Formula & Symmetry & Case & Method & Result \\
\hline
beta-Ga$_2$O$_3$ & #12 & substitutional Ca impurity at the Ga site complexed with a substitutional Hf impurity at the Ga site, charge +1, spin 1/2, on the Ga site with 6 O at a mean 2.00 Å and the Ga site with 6 O at a mean 2.00 Å, about C1 symmetry, nucleus: Ga with 4 O at 1.80 to 1.91 Å, 1.91 Å from the atom with the most spin & HSE06 hybrid DFT & ⁶⁹Ga quadrupole coupling constant 37.1 MHz; η$_{EFG}$ 0.30; spin density integrated over the atom's Voronoi cell -0.005 electrons; s contribution to the site's PAW-sphere spin magnetisation -0.004 electrons; integrated p spin density inside the atomic PAW sphere -0.009 electrons; atomic d spin population ρ$_d$ (PAW sphere) 0.005 electrons \\
wurtzite GaN & #186 & substitutional Li impurity at the Ga site complexed with a substitutional Si impurity at the Ga site, charge 0, spin 1/2, about Cs symmetry, nucleus: Ga with 4 N at 1.95 Å, 4.37 Å from the atom with the most spin, mean of 2 alike & HSE06 hybrid DFT & ⁶⁹Ga quadrupole coupling constant 2.00 MHz; η$_{EFG}$ 0.75; spin density integrated over the atom's Voronoi cell 0.001 electrons; atomic d spin population ρ$_d$ (PAW sphere) 0.001 electrons \\